r2SCAN predicts that Ca4PdAu2 (R-3m) has an EFG V_zz (Au) of -5.23 ×10²¹ V/m² and an Au quadrupolar asymmetry parameter η_Q of 0.00.
r2SCAN gives BaPt4Sn12 (Im-3) an EFG V_zz (Pt) of 3.64 ×10²¹ V/m² and a Pt quadrupolar asymmetry parameter η_Q of 0.00.
r2SCAN gives the 193Ir nuclear gamma resonance (NGR) spectrum of IrNiCs2O6 (P-3m1, no. 164) an iridium quadrupole splitting Δ of -1.31 mm/s, an EFG V_zz (Ir) of -8.49 ×10²¹ V/m² and an Ir quadrupolar asymmetry parameter η_Q of 0.00.
r2SCAN predicts that Ba2Pd2In (C2/c) has a colour parameter a* of 4.